Calculated properties

Calculations on Ti2Fe (Fd-3m) with DFT-PBEsol yield a formation energy of -0.24 eV/atom.
With DFT-r2SCAN, we obtain for Mg2GaN (R-3m) a calculated band gap of 0.00 eV.
With optB88-vdW, we obtain for CuMoO4 (Cmcm) a magnetic moment of 0.17 μB/atom.
Calculations on InAl7As8 (Pmm2) with DFT-HSE06 (remark: doubtful) yield an electron effective mass of 0.31 m_e.
Calculations on Tl3AsS3 (R3m) (under biaxial strain of +1.6% in the (0001) plane, other dimensions fixed) with DFT-PBEsol yield a lowest optical phonon at the zone centre (negative if imaginary) of 21.24 cm⁻¹.
Calculations on Co2Pt3Ni2 (I4mm) (ε_[110] = -1.2%, uniaxial) with EAM (force field) yield an energy relative to the unstrained cell of 0.613 meV/atom and a uniaxial stress, positive in tension of -1.301 GPa.
Calculations on chalcopyrite AgInTe2 (under biaxial strain of +0.5% in the (100) plane) with DFT-r2SCAN yield an energy relative to the unstrained cell of 0.209 meV/atom and a mean in-plane stress, positive in tension of 0.203 GPa.
Calculations on C12H9NOS2 (P21/c) (at 1 GPa) with SCAN+rVV10 yield an electron effective mass of 3.97 m_e.
With GLLB-SC, we obtain for Na2CO3 (P6_3/mmc) a calculated band gap of 7.61 eV.
Calculations on ErAlSi2 (P-3m1) with DFT-HSE06 yield a density of states within about 0.2 eV of the Fermi level of 0.265 states/eV per atom, a spin polarisation near the Fermi level of -4.90 % and a largest spin moment on one atom of 3.022 μB.
Calculations on La4RhAu2In (R-3m) with DFT-r2SCAN yield a density of 9.086 g/cm³, a mean distance to the nearest neighbour of 3.083 Å, a lattice constant a of 5.360 Å, a lattice constant c of 25.73 Å and a mean distance from the Au site to its 14 nearest neighbours of 3.507 Å.
Calculations on RhFe3 (Pmmn) with MACE-MPA-0 (machine-learned potential) yield a volume of 12.8 Å³/atom.
Calculations on V6TeSe (P-3) with MS0 yield a density of states within about 0.4 eV of the Fermi level of 0.607 states/eV per atom.
With DFT-PBEsol, we obtain for Sr2Bi2Se7 (Imma) a formation energy of -0.75 eV/atom.
Calculations on Ni5Cu7 (P3m1) (under biaxial strain of +2.4% in the (0001) plane) with DFT-PBEsol yield a density of states within about 0.4 eV of the Fermi level of 0.972 states/eV per atom, a spin polarisation near the Fermi level of -34.76 %, a largest spin moment on one atom of 0.464 μB and a mean in-plane stress, positive in tension of 7.979 GPa.
With DFT-HSE06, we obtain for CsCaBiBr6 (P312) a lattice constant a of 7.531 Å, a lattice constant c of 8.060 Å, a density of 3.614 g/cm³ and a mean distance to the nearest neighbour of 2.967 Å.